DFT results

1. C1 Ga2 Mo2 (P6₃/mmc, hexagonal): r2SCAN ω_log (r2SCAN) 23.3 meV, λ_ep⟨(ħω)²⟩ with the r²SCAN functional 403 meV²
2. Co1 Ga3 Ge1 Y1 (Cmcm, orthorhombic): r2SCAN ω_log (r2SCAN) 14.3 meV, λ_ep⟨(ħω)²⟩ with the r²SCAN functional 99 meV²
3. Mg1 N5 Ti4 (I4/m, tetragonal): r2SCAN ω_log (r2SCAN) 36.8 meV, r2SCAN London penetration depth λ_L in the clean limit 47 nm, clean-limit coherence length (r2SCAN) 237 nm, relative width of the superconducting gap distribution on the Fermi surface (r2SCAN functional) 57 %, λ_ep⟨(ħω)²⟩ with the r²SCAN functional 962 meV²
4. Ni2 Sc3 Zn3 (P6̄2m, hexagonal): r2SCAN ω_log (r2SCAN) 14.7 meV, r2SCAN London penetration depth λ_L in the clean limit 66 nm, clean-limit coherence length (r2SCAN) 135 nm, relative width of the superconducting gap distribution on the Fermi surface (r2SCAN functional) 96 %, λ_ep⟨(ħω)²⟩ with the r²SCAN functional 192 meV²
5. As1 S4 Y5 (Immm, orthorhombic): r2SCAN ω_log (r2SCAN) 15.5 meV, r2SCAN London penetration depth λ_L in the clean limit 43 nm, clean-limit coherence length (r2SCAN) 363 nm, relative width of the superconducting gap distribution on the Fermi surface (r2SCAN functional) 69 %, λ_ep⟨(ħω)²⟩ with the r²SCAN functional 198 meV²
6. Sc8As4S3 (C2/m): r2SCAN ω_log (r2SCAN) 22.3 meV, λ_ep⟨(ħω)²⟩ with the r²SCAN functional 194 meV²
7. Pd2AgAl (P4/mmm): r2SCAN ω_log (r2SCAN) 15.4 meV, λ_ep⟨(ħω)²⟩ with the r²SCAN functional 81 meV²
8. BiSc3Te2 (Immm): r2SCAN ω_log (r2SCAN) 13.2 meV, r2SCAN London penetration depth λ_L in the clean limit 57 nm, clean-limit coherence length (r2SCAN) 834 nm, λ_ep⟨(ħω)²⟩ with the r²SCAN functional 111 meV²
9. 211 MAX phase Nb₂AlC: r2SCAN ω_log (r2SCAN) 26.8 meV, r2SCAN London penetration depth λ_L in the clean limit 48 nm, clean-limit coherence length (r2SCAN) 4295 nm, λ_ep⟨(ħω)²⟩ with the r²SCAN functional 500 meV²
10. Heusler Ni₂HfAl (Fm3̄m, cubic): r2SCAN ω_log (r2SCAN) 10.9 meV, r2SCAN London penetration depth λ_L in the clean limit 54 nm, clean-limit coherence length (r2SCAN) 127 nm, relative width of the superconducting gap distribution on the Fermi surface (r2SCAN functional) 51 %, λ_ep⟨(ħω)²⟩ with the r²SCAN functional 142 meV²
11. Ge1 Si1 Ta1 (P3₂12, trigonal): r2SCAN ω_log (r2SCAN) 18.9 meV, r2SCAN London penetration depth λ_L in the clean limit 69 nm, clean-limit coherence length (r2SCAN) 73 nm, relative width of the superconducting gap distribution on the Fermi surface (r2SCAN functional) 26 %, λ_ep⟨(ħω)²⟩ with the r²SCAN functional 349 meV²
12. As2 Ca1 Zr1 (R3̄m, rhombohedral): r2SCAN ω_log (r2SCAN) 18.2 meV, λ_ep⟨(ħω)²⟩ with the r²SCAN functional 70 meV²